{"compound": "diamond cubic elemental silicon", "system": "F at an interstitial site, charge +1, C2 symmetry, local vibrational mode: the only one, an asymmetric Si-F-Si stretch", "method": "PBEsol at r2SCAN's lattice", "vibrational wavenumber in the harmonic approximation using a cell with 64 sites and a single k point [cm-1]": 563}
{"compound": "amorphous SiO2 surface with 4.1 OH groups per nm²", "system": "band of the antisymmetric deformation of CH3 bonded to N (4 modes per cell) at the reacting site after the step O-H* + O-Hf(C5H5)(NMe2)2* → (O)2Hf(C5H5)(NMe2)* + HNMe2 (earlier: HfCp(NMe2)3 binds at O-H and loses NMe2 as HNMe2), 1.5 nm² supercell", "method": "PBEsol", "remark": "such values missed their lab check in r2SCAN+rVV10; one small patch, and a learned potential made the glass; the product may have lower forms", "ω_harm (intensity-weighted mean) [cm-1]": 1419}